Simulation summary

r2SCAN shifted to the HSE06 gap predicts that ThV2O7·2H2O in P-1, no. 2 has a photon energy at which the direct absorption coefficient reaches 1 μm⁻¹ of 4.78 eV, a theoretical absorption onset energy minus bandgap of 0.02 eV, a photon energy at which the direct absorption coefficient reaches 10 μm⁻¹ of 5.01 eV, a direct absorption coefficient at 589 nm of 0.00 per μm and a limiting efficiency of a 0.5-micrometre-thick solar cell based on the direct absorption spectrum of 0.0 %. r2SCAN shifted to the HSE06 gap predicts that KF2 in C2 has a photon energy at which the direct absorption coefficient reaches 1 μm⁻¹ of 4.43 eV, a theoretical absorption onset energy minus bandgap of 0.08 eV, a photon energy at which the direct absorption coefficient reaches 10 μm⁻¹ of 4.76 eV, a direct absorption coefficient at 589 nm of 0.00 per μm and a limiting efficiency of a 0.5-micrometre-thick solar cell based on the direct absorption spectrum of 0.0 %. r2SCAN+rVV10 shifted to the HSE06 gap predicts that C12H8N2O7S in Cc, no. 9 has a photon energy at which the direct absorption coefficient reaches 1 μm⁻¹ of 3.84 eV, a theoretical absorption onset energy minus bandgap of 0.09 eV, a photon energy at which the direct absorption coefficient reaches 10 μm⁻¹ of 3.96 eV, a direct absorption coefficient at 589 nm of 0.00 per μm and a limiting efficiency of a 0.5-micrometre-thick solar cell based on the direct absorption spectrum of 0.2 %. r2SCAN+U shifted to the HSE06 gap predicts that Li3Mn2(HP2O7)(P2O7) in P1 has a photon energy at which the direct absorption coefficient reaches 1 μm⁻¹ of 6.27 eV, a theoretical absorption onset energy minus bandgap of 0.82 eV, a photon energy at which the direct absorption coefficient reaches 10 μm⁻¹ of 7.95 eV, a direct absorption coefficient at 589 nm of 0.00 per μm and a limiting efficiency of a 0.5-micrometre-thick solar cell based on the direct absorption spectrum of 0.0 %. r2SCAN+U shifted to the HSE06 gap predicts that CaCoTeO5 in C2/c, no. 15 has a photon energy at which the direct absorption coefficient reaches 1 μm⁻¹ of 3.56 eV, a theoretical absorption onset energy minus bandgap of 0.83 eV, a photon energy at which the direct absorption coefficient reaches 10 μm⁻¹ of 4.36 eV, a direct absorption coefficient at 589 nm of 0.00 per μm and a limiting efficiency of a 0.5-micrometre-thick solar cell based on the direct absorption spectrum of 1.6 %. r2SCAN+rVV10 shifted to the HSE06 gap predicts that RbSCl3 in P-1, no. 2 has a photon energy at which the direct absorption coefficient reaches 1 μm⁻¹ of 3.80 eV, a theoretical absorption onset energy minus bandgap of 0.39 eV, a photon energy at which the direct absorption coefficient reaches 10 μm⁻¹ of 4.72 eV, a direct absorption coefficient at 589 nm of 0.00 per μm and a limiting efficiency of a 0.5-micrometre-thick solar cell based on the direct absorption spectrum of 0.6 %. r2SCAN+U shifted to the HSE06 gap predicts that Mg3Ni3PdO8 in R-3m, no. 166 has a photon energy at which the direct absorption coefficient reaches 1 μm⁻¹ of 3.83 eV, a theoretical absorption onset energy minus bandgap of 0.56 eV, a photon energy at which the direct absorption coefficient reaches 10 μm⁻¹ of 4.17 eV, a direct absorption coefficient at 589 nm of 0.00 per μm and a limiting efficiency of a 0.5-micrometre-thick solar cell based on the direct absorption spectrum of 0.3 %. r2SCAN+U+rVV10 shifted to the HSE06 gap predicts that MnH2I2 in C2/m, no. 12 has a photon energy at which the direct absorption coefficient reaches 1 μm⁻¹ of 4.44 eV, a theoretical absorption onset energy minus bandgap of 1.17 eV, a photon energy at which the direct absorption coefficient reaches 10 μm⁻¹ of 4.55 eV, a direct absorption coefficient at 589 nm of 0.00 per μm and a limiting efficiency of a 0.5-micrometre-thick solar cell based on the direct absorption spectrum of 0.0 %. r2SCAN shifted to the HSE06 gap gives PrScTeO6 in P-31c, no. 163 (remark: 4f levels left out) a photon energy at which the direct absorption coefficient reaches 1 μm⁻¹ of 5.62 eV, a theoretical absorption onset energy minus bandgap of 0.36 eV, a photon energy at which the direct absorption coefficient reaches 10 μm⁻¹ of 5.90 eV, a direct absorption coefficient at 589 nm of 0.00 per μm and a limiting efficiency of a 0.5-micrometre-thick solar cell based on the direct absorption spectrum of 0.0 %. r2SCAN+U shifted to the HSE06 gap predicts that RbLiUBr6 in P-31c, no. 163 has a photon energy at which the direct absorption coefficient reaches 1 μm⁻¹ of 3.15 eV, a theoretical absorption onset energy minus bandgap of 0.01 eV, a photon energy at which the direct absorption coefficient reaches 10 μm⁻¹ of 4.05 eV, a direct absorption coefficient at 589 nm of 0.00 per μm and a limiting efficiency of a 0.5-micrometre-thick solar cell based on the direct absorption spectrum of 0.8 %. r2SCAN shifted to the HSE06 gap predicts that BaSn2F10 in C2/c has a photon energy at which the direct absorption coefficient reaches 1 μm⁻¹ of 7.06 eV, a theoretical absorption onset energy minus bandgap of 0.14 eV, a photon energy at which the direct absorption coefficient reaches 10 μm⁻¹ of 7.55 eV, a direct absorption coefficient at 589 nm of 0.00 per μm and a limiting efficiency of a 0.5-micrometre-thick solar cell based on the direct absorption spectrum of 0.0 %. r2SCAN shifted to the HSE06 gap predicts that GaPO3S in P1 has a photon energy at which the direct absorption coefficient reaches 1 μm⁻¹ of 5.81 eV, a theoretical absorption onset energy minus bandgap of 0.65 eV, a photon energy at which the direct absorption coefficient reaches 10 μm⁻¹ of 6.35 eV, a direct absorption coefficient at 589 nm of 0.00 per μm and a limiting efficiency of a 0.5-micrometre-thick solar cell based on the direct absorption spectrum of 0.0 %. r2SCAN+rVV10 shifted to the HSE06 gap predicts that C16H32CoN6O14 in P-1 has a photon energy at which the direct absorption coefficient reaches 1 μm⁻¹ of 4.44 eV, a theoretical absorption onset energy minus bandgap of 0.54 eV, a photon energy at which the direct absorption coefficient reaches 10 μm⁻¹ of 5.70 eV, a direct absorption coefficient at 589 nm of 0.00 per μm and a limiting efficiency of a 0.5-micrometre-thick solar cell based on the direct absorption spectrum of 0.0 %. r2SCAN+U shifted to the HSE06 gap gives NaCaMn3Si5O14(OH) in P-1 a photon energy at which the direct absorption coefficient reaches 1 μm⁻¹ of 5.75 eV, a theoretical absorption onset energy minus bandgap of 1.16 eV, a photon energy at which the direct absorption coefficient reaches 10 μm⁻¹ of 7.21 eV, a direct absorption coefficient at 589 nm of 0.00 per μm and a limiting efficiency of a 0.5-micrometre-thick solar cell based on the direct absorption spectrum of 0.0 %. r2SCAN+rVV10 shifted to the HSE06 gap gives C12H15N3O in P-1 a photon energy at which the direct absorption coefficient reaches 1 μm⁻¹ of 4.46 eV, a theoretical absorption onset energy minus bandgap of 0.05 eV, a photon energy at which the direct absorption coefficient reaches 10 μm⁻¹ of 4.78 eV, a direct absorption coefficient at 589 nm of 0.00 per μm and a limiting efficiency of a 0.5-micrometre-thick solar cell based on the direct absorption spectrum of 0.0 %. r2SCAN+U shifted to the HSE06 gap gives MnTiTeO6 in P-31c, no. 163 a photon energy at which the direct absorption coefficient reaches 1 μm⁻¹ of 3.33 eV, a theoretical absorption onset energy minus bandgap of 0.25 eV, a photon energy at which the direct absorption coefficient reaches 10 μm⁻¹ of 3.54 eV, a direct absorption coefficient at 589 nm of 0.00 per μm and a limiting efficiency of a 0.5-micrometre-thick solar cell based on the direct absorption spectrum of 1.7 %. r2SCAN shifted to the HSE06 gap+SOC gives Li5BiSi2O8 in C2, no. 5 a photon energy at which the direct absorption coefficient reaches 1 μm⁻¹ of 3.41 eV, a theoretical absorption onset energy minus bandgap of 0.17 eV, a photon energy at which the direct absorption coefficient reaches 10 μm⁻¹ of 3.52 eV, a direct absorption coefficient at 589 nm of 0.00 per μm and a limiting efficiency of a 0.5-micrometre-thick solar cell based on the direct absorption spectrum of 1.5 %. r2SCAN+rVV10 shifted to the HSE06 gap gives BaCaCdBr6 in P-31c a photon energy at which the direct absorption coefficient reaches 1 μm⁻¹ of 4.91 eV, a theoretical absorption onset energy minus bandgap of 0.05 eV, a photon energy at which the direct absorption coefficient reaches 10 μm⁻¹ of 5.21 eV, a direct absorption coefficient at 589 nm of 0.00 per μm and a limiting efficiency of a 0.5-micrometre-thick solar cell based on the direct absorption spectrum of 0.0 %. r2SCAN shifted to the HSE06 gap gives AgAsOF4 in P21/c a photon energy at which the direct absorption coefficient reaches 1 μm⁻¹ of 4.23 eV, a theoretical absorption onset energy minus bandgap of 0.57 eV, a photon energy at which the direct absorption coefficient reaches 10 μm⁻¹ of 6.60 eV, a direct absorption coefficient at 589 nm of 0.00 per μm and a limiting efficiency of a 0.5-micrometre-thick solar cell based on the direct absorption spectrum of 0.1 %. r2SCAN shifted to the HSE06 gap gives AgCdAlF6 in P-31c, no. 163 a photon energy at which the direct absorption coefficient reaches 1 μm⁻¹ of 4.73 eV, a theoretical absorption onset energy minus bandgap of 0.66 eV, a photon energy at which the direct absorption coefficient reaches 10 μm⁻¹ of 7.64 eV, a direct absorption coefficient at 589 nm of 0.00 per μm and a limiting efficiency of a 0.5-micrometre-thick solar cell based on the direct absorption spectrum of 0.0 %. r2SCAN shifted to the HSE06 gap gives SrTmSi4N7 in P63mc, no. 186 (remark: 4f levels left out) a photon energy at which the direct absorption coefficient reaches 1 μm⁻¹ of 4.74 eV, a theoretical absorption onset energy minus bandgap of 0.44 eV, a photon energy at which the direct absorption coefficient reaches 10 μm⁻¹ of 5.39 eV, a direct absorption coefficient at 589 nm of 0.00 per μm and a limiting efficiency of a 0.5-micrometre-thick solar cell based on the direct absorption spectrum of 0.0 %. r2SCAN+U+rVV10 shifted to the HSE06 gap gives CaFe2Br8 in C2/m a photon energy at which the direct absorption coefficient reaches 1 μm⁻¹ of 3.00 eV, a theoretical absorption onset energy minus bandgap of 0.08 eV, a photon energy at which the direct absorption coefficient reaches 10 μm⁻¹ of 3.13 eV, a direct absorption coefficient at 589 nm of 0.00 per μm and a limiting efficiency of a 0.5-micrometre-thick solar cell based on the direct absorption spectrum of 4.6 %. r2SCAN shifted to the HSE06 gap gives Sc2(TeO3)3 in P21/c, no. 14 a photon energy at which the direct absorption coefficient reaches 1 μm⁻¹ of 4.76 eV, a theoretical absorption onset energy minus bandgap of 0.06 eV, a photon energy at which the direct absorption coefficient reaches 10 μm⁻¹ of 5.18 eV, a direct absorption coefficient at 589 nm of 0.00 per μm and a limiting efficiency of a 0.5-micrometre-thick solar cell based on the direct absorption spectrum of 0.0 %. r2SCAN shifted to the HSE06 gap predicts that LuY15O24 in C2 has a photon energy at which the direct absorption coefficient reaches 1 μm⁻¹ of 5.72 eV, a theoretical absorption onset energy minus bandgap of 0.10 eV, a photon energy at which the direct absorption coefficient reaches 10 μm⁻¹ of 6.49 eV, a direct absorption coefficient at 589 nm of 0.00 per μm and a limiting efficiency of a 0.5-micrometre-thick solar cell based on the direct absorption spectrum of 0.0 %.